Q: What does ωB97X-D3(BJ) give for the gas-phase protolysis Sc(MeCp)3 + HCOOH → Sc(HCOO)(MeCp)2 + MeCpH (MeCpH: 1-methylcyclopentadiene)?
A: The activation entropy at 298 K and 1 bar relative to the separated reactants on the singlet surface is -184.2 J/(mol K) and the ΔZPVE from the separated reactants to the singlet TS is -9.4 kJ/mol.

Task: estimate the ωB97X-D3(BJ) result for the protonolysis reaction Hf(CH3O)I3(g) + CH3OH(g) → Hf(CH3O)2I2(g) + HI(g).
Answer: activation entropy at 298 K and 1 bar relative to the separated reactants on the singlet surface -153.8 J/(mol K) and ΔZPVE from the separated reactants to the singlet TS -12.2 kJ/mol

Task: estimate the ωB97X-D3(BJ) result for the protonolysis reaction MoCl2F3(g) + HF(g) → MoClF4(g) + HCl(g).
Answer: entropy of the doublet transition state relative to the separated reactants at 298 K and 1 bar -151.9 J/(mol K) and ZPE contribution to ΔH‡ relative to the separated reactants on the doublet surface -3.3 kJ/mol

Q: What does ωB97X-D3(BJ) give for the protonolysis reaction GeH2(OCH3)2(g) + CH3OH(g) → GeH(OCH3)3(g) + H2(g)?
A: The activation entropy at 298 K and 1 bar relative to the separated reactants on the singlet surface is -165.9 J/(mol K) and the ΔZPVE from the separated reactants to the singlet TS is -6.5 kJ/mol.

Task: estimate the ωB97X-D3(BJ) result for the abstraction Ga(CH3)3(g) + Br(g) → Ga(CH2)(CH3)2(g) + HBr(g).
Answer: entropy of the doublet transition state relative to the separated reactants at 298 K and 1 bar -99.5 J/(mol K) and ZPE contribution to ΔH‡ relative to the separated reactants on the doublet surface -14.5 kJ/mol

Q: What does ωB97X-D3(BJ) give for the oxidative addition reaction Ru(CH2CHCH2)2 + CH3CH2I → Ru(CH2CHCH2)2(C2H5)I in the gas phase?
A: The activation entropy at 298 K and 1 bar relative to the separated reactants on the singlet surface is -197.7 J/(mol K) and the ΔZPVE from the separated reactants to the singlet TS is 5.8 kJ/mol.

Task: estimate the ωB97X-D3(BJ) result for the gas-phase ligand exchange SiH2(CH3)(N(CH3)2) + SiH4 → SiH3N(CH3)2 + SiH3CH3.
Answer: activation entropy at 298 K and 1 bar relative to the separated reactants on the singlet surface -167.8 J/(mol K) and ΔZPVE from the separated reactants to the singlet TS 14.5 kJ/mol

Q: What does ωB97X-D3(BJ) give for the gas-phase protonolysis of the Rh–Cp bond in CpRh(CO)2 by CH3CH2OH, giving Rh(CH3CH2O)(CO)2 + CpH?
A: The activation entropy at 298 K and 1 bar relative to the separated reactants on the singlet surface is -176.7 J/(mol K) and the ΔZPVE from the separated reactants to the singlet TS is -8.4 kJ/mol.